| compound | system | functional | remark | transition-state energy (relative to the separated reactants) [eV] |
|---|---|---|---|---|
| a-SiO₂ (4.1 OH/nm²) | reaction O-H* + Ru(EtCp)2 → O-Ru(EtCp)* + EtCpH (Ru(EtCp)2 = bis(ethylcyclopentadienyl)ruthenium) at a full inhibitor layer of CF3COOH (bound by CF3COOH + OH* → C2O2F3* + H2O; 3.4 per nm²), supercell area of 1.45 nm² | optB88-vdW//r2SCAN+rVV10 | not checked against measurements; a higher saddle may lie on the way; from a constrained structure, not a true saddle; one patch of a glass that a learned potential made; the slab has a lower form | 2.41 |